Computed values

At the GW (G0W0 from PBE) level, BAl<sub>2</sub>PAs<sub>2</sub> (Imm2) shows a calculated smallest valence-to-conduction band gap at the same k-point of 1.415 eV.